r2SCAN meta-GGA gives the Ni3Fe/a-Al2O3 interface (remark: a learned potential made the glass; this method failed a lab check: effective work function on HfO₂) a WF_eff of 4.557 eV.
r2SCAN with HSE06 band edges gives largely disordered Pd3La on amorphous ZrO2 with 2 O/nm² between them (remark: a learned potential made the glass; doubtful) a p-SBH of 3.897 eV.
r2SCAN meta-GGA predicts that the Rh2Ge/Ga2AsSb(001) metal-semiconductor junction has an interfacial energy of 0.41 J m⁻².
r2SCAN+rVV10 predicts that a film of CuAl(11-2) on zinc-blende BN(110) has a shortest interfacial contact distance of 2.00 Å and an interfacial dipole of -0.53 eV.
r2SCAN+rVV10 with HSE06 band edges predicts that AlInP2(112) [zincblende (110)] contacted by Pt2Si(112) (remark: this method failed a lab check: a barrier's change between two metals on one substrate) has an n-SBH of 0.99 eV and a p-SBH of 1.20 eV.
r2SCAN+rVV10 with HSE06 band edges predicts that Fm-3m CaF2(110) on R-3m CaCN2(01-12) has a barrier height for holes going from the film to the substrate of -4.78 eV and a barrier height for electrons going from the substrate to the film of -0.14 eV.
r2SCAN+rVV10 gives Im-3m Mo(111) on Fm-3m CeO2(111) a shortest interfacial contact distance of 1.94 Å and an interfacial dipole of -0.49 eV.
r2SCAN meta-GGA predicts that the Mg2Y/AlN(000-1) metal-semiconductor junction has an interfacial energy of 1.16 J m⁻².